DFT results

formula, symmetry, system, expt., functional, remark, result
AuCuSn, #139, "(001) face, 12.8-Å-thick slab", -, r2SCAN, -, work function φ 4.62 eV
AlB2-type HfB2, P6/mmm, -, -, PBE, -, ρ_0 × λ (∥ c) 22.66 10⁻¹⁶ Ω m²
CdHgTe₂, #156, -, -, r2SCAN, -, calculated HOMO-LUMO gap 0.190 eV
AsIn₃NP, #156, "tellurium at the arsenic position, 1 out of 9", -, PBEsol, -, D(E) averaged from about 0.4 eV below to about 0.4 eV above E_F 0.105 states/eV per atom
rock-salt MnO, Fm-3m, "(001) surface, 13.0 Å film", "bulk MnO (manganosite, Fm-3m): band gap = 3.6 eV", vdW-DF-C09, not the ground state, calculated E_gap 0.00 eV
AlGa₃O₆, #146, "neutral oxygen vacancy (site 1 of 2), 40-atom cell, μ_i = μ_i(pure element)", -, SevenNet-0 (machine-learned potential), -, E_f 5.36 eV
B2 CoFe, #221, "(110) face, 7.9-Å-thick slab", -, PBEsol, -, D(E) averaged from about 0.2 eV below to about 0.2 eV above E_F 0.688 states/eV per atom; spin polarization ratio near the Fermi energy -54.55 %; largest atomic spin magnetic moment 2.833 μ_B
alpha-tungstic oxide, #130, "(100) face, 7.9-Å-thick slab", -, PBEsol, -, surface energy per unit area 0.94 J/m2
digold trioxide, #43, "(010) face, 6.5-Å-thick slab", -, PW91, -, IP 6.52 eV
rocksalt lead(II) telluride, -, "(001) face, 13.1-Å-thick slab", PbTe (Fm-3m): electron affinity = 4.6 eV, LDA, -, conduction band minimum below the vacuum level 3.96 eV
barium hexafluorostannate, #148, -, -, PBE, -, calculated smallest valence-to-conduction band gap at the same k-point 5.065 eV
L12 NbZn3, Pm-3m, "neutral Nb vacancy, 32-atom cell, Zn-rich", -, LDA, doubtful: it includes the strain energy of another functional's geometry, E_f 1.68 eV
MoSTe, #186, "freestanding sheet, 4L", -, LDA, doubtful, work function φ 3.61 eV
MnS, Fm-3m, "Fe substituting for Mn, 1 in 16", -, PBEsol, not the ground state, D(E) averaged from about 0.4 eV below to about 0.4 eV above E_F 0.654 states/eV per atom; spin polarization ratio near the Fermi energy -23.43 %; total spin magnetic moment of the cell 65.93 μ_B; largest atomic spin magnetic moment 3.775 μ_B
Al₂PSb, #160, "(112̄0) face, 4.1-Å-thick slab", -, HSE06, -, IP 6.01 eV
CdMgO₆SnTi, #146, -, -, PBE, doubtful: it includes the strain energy of another functional's geometry, mixing enthalpy with respect to R3 Cd₂TiSnO₆ and R3 Mg₂TiSnO₆ 8.314 meV atom⁻¹